First-principles data

When Cs₈I₃Br₄ [C2/m] is calculated with r2SCAN+rVV10 shifted to the HSE06 gap, the long-wavelength refractive index is 1.94, the electronic part of the relative permittivity (ε_el) is 3.76, the 589 nm refractive index is 1.50, the Δn (long-wavelength limit) is 0.056, the birefringence at 589 nm is 0.065 and the photon energy at which the direct absorption coefficient reaches 1 μm⁻¹ is 0.69 eV.
We ran r2SCAN shifted to the HSE06 gap on V₅Se₂S₆ [C2/m] and found that its long-wavelength refractive index is 3.84, its electronic part of the relative permittivity (ε_el) is 14.8, its 589 nm refractive index is 3.41, its Δn (long-wavelength limit) is 0.721, its birefringence at 589 nm is 0.659 and its photon energy at which the direct absorption coefficient reaches 1 μm⁻¹ is 0.93 eV.
When CoP₂O₇ [P2₁] is calculated with r2SCAN+U shifted to the HSE06 gap, the long-wavelength refractive index is 2.17, the electronic part of the relative permittivity (ε_el) is 4.72, the Δn (long-wavelength limit) is 0.214, the birefringence at 589 nm is 0.360 and the photon energy at which the direct absorption coefficient reaches 1 μm⁻¹ is 2.46 eV.
We ran r2SCAN+rVV10 shifted to the HSE06 gap on Np₃LaK₄S₈ [R3̄m] and found that its long-wavelength refractive index is 2.31, its 589 nm refractive index is 2.73, its Δn (long-wavelength limit) is 0.346, its birefringence at 589 nm is 0.814 and its photon energy at which the direct absorption coefficient reaches 1 μm⁻¹ is 1.80 eV.
We ran r2SCAN+U shifted to the HSE06 gap on CoCu₂DyRa₂O₇ [Pmmm] and found that its long-wavelength refractive index is 2.46, its electronic part of the relative permittivity (ε_el) is 6.08, its 589 nm refractive index is 3.01, its Δn (long-wavelength limit) is 0.429, its birefringence at 589 nm is 0.948 and its photon energy at which the direct absorption coefficient reaches 1 μm⁻¹ is 2.28 eV.
We ran r2SCAN+rVV10 shifted to the HSE06 gap on Ce₂H₂BrCl₃ [P3m1] and found that its long-wavelength refractive index is 1.83, its electronic part of the relative permittivity (ε_el) is 3.34, its 589 nm refractive index is 1.85, its Δn (long-wavelength limit) is 0.119, its birefringence at 589 nm is 0.132 and its constringence is 44.
When Y3AlTiS7 [P63] is calculated with r2SCAN shifted to the HSE06 gap, the long-wavelength refractive index is 3.04, the electronic part of the relative permittivity (ε_el) is 9.62, the 589 nm refractive index is 2.45, the Δn (long-wavelength limit) is 1.355, the birefringence at 589 nm is 1.227 and the photon energy at which the direct absorption coefficient reaches 1 μm⁻¹ is 1.13 eV.
When Ir₂Sm₅O₁₂ [C2/m] is calculated with r2SCAN shifted to the HSE06 gap, the long-wavelength refractive index is 2.54, the electronic part of the relative permittivity (ε_el) is 6.60, the 589 nm refractive index is 1.58, the Δn (long-wavelength limit) is 0.937, the birefringence at 589 nm is 1.885 and the photon energy at which the direct absorption coefficient reaches 1 μm⁻¹ is 0.95 eV.
When Ca5BiP2 [I4/mcm] is calculated with r2SCAN+rVV10 shifted to the HSE06 gap, the long-wavelength refractive index is 3.16, the electronic part of the relative permittivity (ε_el) is 10.0, the 589 nm refractive index is 3.27, the Δn (long-wavelength limit) is 0.171, the birefringence at 589 nm is 0.152 and the photon energy at which the direct absorption coefficient reaches 1 μm⁻¹ is 1.11 eV.
When Na3GdF7 [P1] is calculated with r2SCAN shifted to the HSE06 gap, the long-wavelength refractive index is 1.61, the electronic part of the relative permittivity (ε_el) is 2.66, the 589 nm refractive index is 1.81, the Δn (long-wavelength limit) is 0.607, the birefringence at 589 nm is 1.170 and the photon energy at which the direct absorption coefficient reaches 1 μm⁻¹ is 2.56 eV.
We ran r2SCAN+rVV10 shifted to the HSE06 gap on RbAg2ThCl8 [P-1] and found that its long-wavelength refractive index is 3.60.
When Na2CeNdSe4 [P2/m] is calculated with r2SCAN+rVV10 shifted to the HSE06 gap, the long-wavelength refractive index is 2.19, the electronic part of the relative permittivity (ε_el) is 4.80, the 589 nm refractive index is 2.27, the Δn (long-wavelength limit) is 0.111, the birefringence at 589 nm is 0.133 and the photon energy at which the direct absorption coefficient reaches 1 μm⁻¹ is 2.84 eV.
When BiK₃F₇ [Cm] is calculated with r2SCAN shifted to the HSE06 gap, the long-wavelength refractive index is 1.59, the electronic part of the relative permittivity (ε_el) is 2.54, the 589 nm refractive index is 1.48, the Δn (long-wavelength limit) is 0.078, the birefringence at 589 nm is 0.010 and the photon energy at which the direct absorption coefficient reaches 1 μm⁻¹ is 1.51 eV.
When Zr₂AtCl₅ [Amm2] is calculated with r2SCAN shifted to the HSE06 gap + spin-orbit coupling, the long-wavelength refractive index is 2.97 and the 589 nm refractive index is 1.73.
When MnP2S8 [P-1] is calculated with r2SCAN+rVV10 shifted to the HSE06 gap, the long-wavelength refractive index is 2.92, the electronic part of the relative permittivity (ε_el) is 8.59, the 589 nm refractive index is 3.05, the Δn (long-wavelength limit) is 0.583, the birefringence at 589 nm is 1.126 and the photon energy at which the direct absorption coefficient reaches 1 μm⁻¹ is 1.15 eV.
We ran r2SCAN+rVV10 shifted to the HSE06 gap on TbCeRb₂Se₄ [P2/m] and found that its long-wavelength refractive index is 2.09, its electronic part of the relative permittivity (ε_el) is 4.35, its 589 nm refractive index is 2.15, its Δn (long-wavelength limit) is 0.093, its birefringence at 589 nm is 0.111 and its constringence is 21.
When Ca5TaN4F2 [Amm2] is calculated with r2SCAN shifted to the HSE06 gap, the long-wavelength refractive index is 2.39, the electronic part of the relative permittivity (ε_el) is 5.72, the 589 nm refractive index is 1.76, the Δn (long-wavelength limit) is 0.309, the birefringence at 589 nm is 1.358 and the photon energy at which the direct absorption coefficient reaches 1 μm⁻¹ is 1.23 eV.
When CeRbSeS [R3m] is calculated with r2SCAN+rVV10 shifted to the HSE06 gap, the long-wavelength refractive index is 2.03, the electronic part of the relative permittivity (ε_el) is 4.12, the 589 nm refractive index is 2.09, the Δn (long-wavelength limit) is 0.095, the birefringence at 589 nm is 0.113 and the constringence is 21.
We ran r2SCAN+U shifted to the HSE06 gap on RbUBr4 [C2/c] and found that its long-wavelength refractive index is 2.87.
When TcMnMg₂N₄ [P2] is calculated with r2SCAN shifted to the HSE06 gap, the long-wavelength refractive index is 3.60, the electronic part of the relative permittivity (ε_el) is 13.2, the 589 nm refractive index is 3.41, the Δn (long-wavelength limit) is 1.124, the birefringence at 589 nm is 0.476 and the photon energy at which the direct absorption coefficient reaches 1 μm⁻¹ is 1.47 eV.
When Pu₂ScNa₃Se₆ [C2/m] is calculated with r2SCAN+rVV10 shifted to the HSE06 gap, the long-wavelength refractive index is 2.32, the electronic part of the relative permittivity (ε_el) is 5.41, the 589 nm refractive index is 2.46, the Δn (long-wavelength limit) is 0.232, the birefringence at 589 nm is 0.324 and the photon energy at which the direct absorption coefficient reaches 1 μm⁻¹ is 2.82 eV.
We ran r2SCAN shifted to the HSE06 gap on Na2BiF6 [P42/mnm] and found that its long-wavelength refractive index is 1.63, its electronic part of the relative permittivity (ε_el) is 2.67, its 589 nm refractive index is 1.41, its Δn (long-wavelength limit) is 0.044, its birefringence at 589 nm is 0.199 and its photon energy at which the direct absorption coefficient reaches 1 μm⁻¹ is 1.47 eV.
When Bi₂CeK₃Se₆ [C2/m] is calculated with r2SCAN+rVV10 shifted to the HSE06 gap, the long-wavelength refractive index is 2.42, the electronic part of the relative permittivity (ε_el) is 5.87, the 589 nm refractive index is 2.55, the Δn (long-wavelength limit) is 0.177, the birefringence at 589 nm is 0.217 and the photon energy at which the direct absorption coefficient reaches 1 μm⁻¹ is 4.31 eV.
When PaIn₂HgBr₆ [C2] is calculated with r2SCAN+rVV10 shifted to the HSE06 gap, the long-wavelength refractive index is 3.97 and the 589 nm refractive index is 1.72.